Computed values

CuCd6InO8 (space group P-42m), Ga incorporated on the Cd sublattice (GaCd) (site 3 of 3), 1-in-12 replacement / r2SCAN / substitution energy: -2.09 eV
Hf6NiTe2 (space group P31m), Se substituting for Te, 1 in 6 / r2SCAN / substitution energy: -0.56 eV
AgAlS2 (space group P3m1), Hg incorporated on the Al sublattice (HgAl), 1-in-9 replacement / WC (remark: doubtful: it includes the strain energy of another functional's geometry) / substitution energy: 3.61 eV
rhombohedral Bi, substitutional Rh dopant (RhBi), 1-in-32 replacement / MACE-MPA-0 (machine-learned potential) / substitution energy: 0.51 eV
Hf5In3 (space group P63/mcm), Ta incorporated on the Hf sublattice (TaHf) (8-fold site), 1-in-20 replacement / r²SCAN+SOC (remark: doubtful: it includes the strain energy of another functional's geometry) / substitution energy: 0.34 eV
BaAu2GaGe (space group Cmme), In substituting for Ga, 1 in 6 / HSE06 / substitution energy: 0.05 eV
HfNb2Mo3 (space group P4/mmm), Ta incorporated on the Nb sublattice (TaNb), 1-in-8 replacement / PBEsol / substitution energy: -0.10 eV
BaNi2Cu3 (space group Cmcm), Mn substituting for Ni, 1 in 8 / PET-OMat-S (machine-learned potential) / substitution energy: 0.26 eV
La5Sn3O (space group Fmmm), Cl substituting for O, 1 in 4 / PBEsol / substitution energy: 3.24 eV
arsenopyrite-type IrN2, C incorporated on the N sublattice (CN) (site 2 of 2), 1-in-24 replacement / r²SCAN+rVV10 (remark: doubtful: it includes the strain energy of another functional's geometry) / substitution energy: 1.02 eV
rock-salt GaTe, In incorporated on the Ga sublattice (InGa), 1-in-27 replacement / PBEsol (remark: doubtful) / substitution energy: -0.07 eV
LiNbO3-type ZnTiO3 (space group R3c), In incorporated on the Ti sublattice (InTi), 1-in-14 replacement / SevenNet-0 (machine-learned potential) / substitution energy: 5.39 eV
Sc4O (space group Pm-3m), Hf incorporated on the Sc sublattice (HfSc) (12-fold site), 1-in-32 replacement / HSE06 / substitution energy: -0.13 eV
Ta2NbWSe8 (space group Pmm2), N incorporated on the Se sublattice (NSe) (next to 1 Ta and 2 W), 1-in-16 replacement / rVV10 / substitution energy: 0.82 eV
KLiS (space group P63/mmc), Bi incorporated on the S sublattice (BiS), 1-in-8 replacement / r2SCAN / substitution energy: 3.94 eV
CuF3, O substituting for F in a sheet, 1 in 24 / HSE06 / substitution energy: 2.79 eV
ordered Ga0.5Al1.5BAs3 (space group P3m1), Sn incorporated on the As sublattice (SnAs) (site 6 of 6), 1-in-18 replacement / HSE06 (remark: doubtful: it includes the strain energy of another functional's geometry) / substitution energy: 2.35 eV
Cs2PdBi2 (space group C2/c), Rb substituting for Cs (18-fold site), 1 in 12 / MACE-MPA-0 (machine-learned potential) / substitution energy: 0.24 eV
rhombohedral BaBiO3, Hf incorporated on the Ba sublattice (HfBa), 1-in-8 replacement / r²SCAN+SOC / substitution energy: -1.56 eV
Ta2NbIn2Se6 (space group C2), Pb substituting for Ta, 1 in 6 / MS1 (remark: doubtful: it includes the strain energy of another functional's geometry) / substitution energy: 3.26 eV
L12 Ni3In, Ca incorporated on the Ni sublattice (CaNi), 1-in-24 replacement / PET-OMat-S (machine-learned potential) / substitution energy: 0.73 eV
ordered ZnS0.25Se0.5Te0.25 (space group Amm2), Al incorporated on the Zn sublattice (AlZn) (next to 2 Se and 2 Te), 1-in-16 replacement / r²SCAN+D3(BJ)-ATM+SOC (remark: doubtful: it includes the strain energy of another functional's geometry) / substitution energy: 1.04 eV
InBi (space group P4/nmm), Hf incorporated on the In sublattice (HfIn), 1-in-16 replacement / r2SCAN (remark: doubtful) / substitution energy: 0.41 eV
CaTeO4 (space group Pbcn), N incorporated on the O sublattice (NO) (next to 2 Te), 1-in-32 replacement / HSE06 / substitution energy: 4.65 eV
Hf4RhAu (space group P4/mmm), Ti incorporated on the Hf sublattice (TiHf) (13-fold site), 1-in-16 replacement / PBEsol / substitution energy: 0.20 eV
Ta4Ir5 (space group I4/mmm), Ag incorporated on the Ir sublattice (AgIr) (next to 6 Ir and 6 Ta), 1-in-15 replacement / PET-OMAD-S (machine-learned potential) / substitution energy: 2.08 eV
InCuGa2O4 (space group P-1), S incorporated on the O sublattice (SO) (site 2 of 4), 1-in-16 replacement / HSE06 / substitution energy: 1.89 eV
CaIrP (space group P213), Co incorporated on the Ir sublattice (CoIr), 1-in-8 replacement / r2SCAN / substitution energy: 0.99 eV
La4SnSe3 (space group I4/mmm), In substituting for Sn, 1 in 4 / MACE-MPA-0 (machine-learned potential) / substitution energy: 0.97 eV
Y3Sc2In2N7 (space group Imm2), Sn incorporated on the In sublattice (SnIn) (site 2 of 2), 1-in-4 replacement / r2SCAN / substitution energy: 0.73 eV
NaCl-type BaO, Ge incorporated on the O sublattice (GeO), 1-in-27 replacement / PBEsol+D3(BJ) (remark: doubtful: it includes the strain energy of another functional's geometry) / substitution energy: 8.02 eV
ordered PtSe1.5Te0.5 (space group C2/m), In incorporated on the Pt sublattice (InPt) (next to 5 Se and 1 Te), 1-in-12 replacement / MACE-MPA-0 (machine-learned potential) (remark: doubtful: it includes the strain energy of another functional's geometry) / substitution energy: 0.00 eV